ordered LaPtSb0.75As0.25 (Imm2, orthorhombic)
functional: MACE-MPA-0 (machine-learned potential)
remark: doubtful: the cell and its end members may not have kept one structure
enthalpy of mixing ΔH_mix from the P63/mmc end members LaPtAs and LaPtSb: 7.150 meV/atom

ordered LaPtSb0.5As0.5 (C2/m, monoclinic)
functional: MACE-MPA-0 (machine-learned potential)
remark: doubtful: the cell and its end members may not have kept one structure
enthalpy of mixing ΔH_mix from the P63/mmc end members LaPtAs and LaPtSb: 6.952 meV/atom

ordered LaPtSb0.25As0.75 (Imm2, orthorhombic)
functional: r2SCAN
remark: doubtful: the cell and its end members may not have kept one structure
enthalpy of mixing ΔH_mix from the P63/mmc end members LaPtAs and LaPtSb: 9.219 meV/atom